Simulation summary

According to DFT-HSE06, Ba on Hf's site next to Ta on Hf's site in monoclinic HfO2 [P21/c] (charge -2, spin 1/2, about C1 symmetry, nucleus: Hf with 7 O at 2.04 to 2.24 Å, 4.02 Å from the atom with the most spin) (remark: hardly checked against measurements for such a metal; the isotropic part lacks core polarization) has a principal component of A(¹⁷⁷Hf) with the smallest absolute value of 5.03 MHz, a principal component of A(¹⁷⁷Hf) with the second-largest magnitude of 5.29 MHz and a principal component of A(¹⁷⁷Hf) with the largest absolute value of 6.52 MHz. According to DFT-HSE06, the Si–F complex (Si_Hf–F_O) in ordered Hf0.5Zr0.5O2 [Pc, no. 7] (polar orthorhombic phase, Hf and Zr in alternate (001) planes, charge 0, spin 1/2, on the O site with 2 Hf and 1 Zr at a mean 2.11 Å, about C1 symmetry, nucleus: Hf with 7 O at 2.03 to 2.26 Å, 3.39 Å from the atom with the most spin) (remark: this charge is never the stable one; the isotropic part lacks core polarization) has a principal component of A(¹⁷⁷Hf) with the smallest absolute value of 14.6 MHz, a principal component of A(¹⁷⁷Hf) with the second-largest magnitude of 14.9 MHz and a principal component of A(¹⁷⁷Hf) with the largest absolute value of 17.9 MHz.